First-principles data

ZrTaC2 [#123], point defect V_Zr (q = 0), 32-atom supercell by PBEsol => mean radial displacement of the defect's first coordination shell (positive outward) 0.025 Å, maximum host-atom displacement 0.045 Å
Zr3SiO8 [#215] by r²SCAN => calculated largest gap near EF 4.376 eV, calculated ε(lowest unoccupied) − ε(highest occupied) 4.376 eV
Ge7Si5 [#156] by HSE06 => calculated largest gap near EF 0.875 eV, calculated ε(lowest unoccupied) − ε(highest occupied) 0.875 eV
SnGe2 [#156] by PBE => DOS near EF (about ±0.4 eV) 0.099 states/eV per atom
rock-salt YN (110) [#225], 20.8 Å thick layer by HSE06@PBE (remark: doubtful: the step to a band edge, which was taken from another method's bands, may not hold here) => ionization potential 3.59 eV
ordered GeAs0.5P0.5 [#8], free-standing 2D crystal, 1-layer-thick film by MACE-MPA-0+D3(BJ) (machine-learned potential) => enthalpy of formation 0.10 eV atom⁻¹
ordered Mg0.5Cd0.5S0.5Se0.5 (11-20) [#160], 6.2 Å thick layer by PBEsol => surface energy per unit area 0.49 J/m²
14H-CdI2, free-standing 2D crystal, 1-layer-thick film by PBE+D3(BJ) => ionization potential 6.28 eV
In2GaSbAs2 (11-20) [#156], 4.4 Å thick layer by PET-MAD-S 1.6+D3(BJ) (machine-learned potential) => surface energy per unit area 0.59 J/m²
ordered W0.5Mo0.5S2 [#187], ε_biaxial = -3%, strain plane (0001) by PBE+D3(BJ) => lattice parameter a 3.056 Å, length of lattice vector c 12.23 Å
ordered Sc0.5In0.5N (110) [#123], 11.4 Å thick layer by PBEsol => ionization potential 3.87 eV
WPt3 [I4/mmm] by PBEsol => DOS near EF (about ±0.2 eV) 0.719 states/eV per atom, ⟨vF⟩ 4.112 10⁵ m/s